* Cl2 adsorbed on bare rutile TiO2(110), coverage 0.87 per nm², intact: r2SCAN+rVV10 slab deformation energy 0.04 eV, molecular deformation energy on adsorption 0.00 eV, interaction energy between the distorted adsorbate and distorted surface -0.62 eV, adsorption energy contribution from nonlocal vdW correlation -0.26 eV, ΔZPE_ads 0.02 eV, highest harmonic wavenumber of the adsorbate 543 cm⁻¹